When CuGaTeS (#9) ((001) plane strained biaxially by -1%) is calculated with r2SCAN, the cell volume per atom is 22.4 A^3/atom.
We ran PBEsol on Zr3TaSn2 (P-3m1) and found that its cell volume per atom is 20.7 A^3/atom.
We ran TM on HfFe2Al (Pm-3m) and found that its density of states N(E) averaged over approximately EF ± 0.4 eV is 1.129 states/eV per atom and its largest atomic spin magnetic moment is 0.068 μ_B.
When RbSrRhF6 (#216) is calculated with PET-MAD-S 1.6 (machine-learned potential) (remark: without LO-TO splitting), the highest Γ-point phonon frequency is 549 cm-1.
We ran HSE06 on KFeSe2 (#15) (+1.5% (001) biaxial strain, out-of-plane dimension fixed) and found that its total magnetic moment per atom is 0.00 Bohr magnetons per atom.
When Ba7Y3O2 (#65) (fixed Ba7In3O2 cell) is calculated with PBEsol, the average nearest-neighbour interatomic distance is 2.870 Å and the mean distance between the yttrium site and the 12 closest atoms is 3.773 Å.
We ran r2SCAN+D3(BJ) on TiOCl (#59) (-1.5% strain applied along the [010] axis) (remark: doubtful: the average over energy may be far from the value at the Fermi level itself, and can even change the other way) and found that its density of states N(E) averaged over approximately EF ± 0.2 eV is 0.506 states/eV per atom.
When TaNbVN3 (#156) ((0001) plane strained biaxially by +0.5%) is calculated with r2SCAN, the cell volume per atom is 10.2 A^3/atom.